First-principles data

formula & space group & functional & remark & length of lattice vector c [Å] \\
\hline
CoUP2 & P4/nmm & PBEsol & doubtful & 9.081 \\